First-principles data

LDA gives BeZnS₂ (1 0 0) [Pna2₁] (9.3 Å thick layer) a calculated energy band gap of 3.02 eV.

PBEsol+DMFT gives Ru₄Al₃Ge₃ [Cmmm] a largest long-lived d-shell local moment in the paramagnetic state of 0.181 Bohr magnetons, an instantaneous d-shell moment (maximum over sites) of 1.429 Bohr magnetons and a quasiparticle mass renormalization of 1.196.

PBEsol+SOC gives a neutral Ge vacancy in alpha-cristobalite GeO2 [P41212] (24-atom cell) a net spin magnetic moment per cell of 4 Bohr magnetons, a maximum atom-resolved spin moment of 0.794 Bohr magnetons and a maximum absolute local orbital moment of 0.001 Bohr magnetons.

r²SCAN+D3(BJ) predicts that Cl substituting for Se (next to 1 Ag and 3 Pt) in Pt2AgSe4 [P2/m] (1 in 16) has a substitutional energy of 0.54 eV.